| compound | system | theory | remark | barrier to permeation (highest point of the easiest path through the glass, relative to the free gas) [eV] | barrier to diffusion (highest point of the easiest path through the glass, relative to the lowest site) [eV] |
|---|---|---|---|---|---|
| non-crystalline Y₂Si₂O₇ | one N2 molecule, at one cell's bottleneck, in a ring of 3 Y, 2 Si and 5 O atoms, centred 1.74 Å from the nearest atom of the undisturbed glass, closest contact N to O 2.27 Å | r2SCAN on r2SCAN+rVV10 geometries | not checked against measurements; a learned potential made the glass; bonds of the glass change; a lower path may be missing | 3.01 | 2.40 |